DFT results

r²SCAN+rVV10 run on free-standing ZrO2 slab (parent phase: polar orthorhombic Pca21, orientation: (110), cation layers: 8), polar c axis, coverage of 1 H2O per 37 Å² on each face (remark: not checked against measurements; sensitive to the arrangement of H) finished: absolute electrostatic potential energy difference between the vacuum regions on either side of the slab = 0.01 eV, change in ionization potential relative to the bare film (from the bulk VBM, averaged over both surfaces) = 0.26 eV
r²SCAN+rVV10 run on free-standing (100) slab of antipolar orthorhombic (Pbca) HfO2 with 6 cation layers, top and bottom surfaces each with 2 H2O added per 26 Å², Miller indices of the 10.0 × 5.2 × 5.0 Å cell (remark: not checked against measurements; sensitive to the arrangement of H) finished: absolute electrostatic potential energy difference between the vacuum regions on either side of the slab = 0.00 eV, change in ionization potential relative to the bare film (from the bulk VBM, averaged over both surfaces) = -0.60 eV
LDA on r²SCAN+rVV10 geometries run on isolated AlN(10-10) slab of 6 cation planes built from the P6_3mc wurtzite phase, 2×1 lateral supercell (A = 31 Å²), top and bottom surfaces each carrying 1 NH3 (remark: not checked against measurements; sensitive to the arrangement of H) finished: absolute electrostatic potential energy difference between the vacuum regions on either side of the slab = 0.00 eV
LDA on r²SCAN+rVV10 geometries run on unsupported 5-cation-layer Hf0.5Zr0.5O2 (-111) slab cleaved from the monoclinic P21/c phase, cations ordered in alternating Hf and Zr planes, 6 H2O per surface, in-plane cell area 44 Å² (remark: not checked against measurements; some molecules are loosely bound and turn easily; sensitive to the arrangement of H) finished: absolute electrostatic potential energy difference between the vacuum regions on either side of the slab = 0.04 eV
LDA on r²SCAN+rVV10 geometries run on a free-standing (100) film of 8 cation layers cut from anatase (I41/amd) TiO2, 2×1 cell, with 4 × (O replaced by NH) on each face per 72 Å² cell (remark: not checked against measurements; sensitive to the arrangement of H) finished: absolute electrostatic potential energy difference between the vacuum regions on either side of the slab = 0.00 eV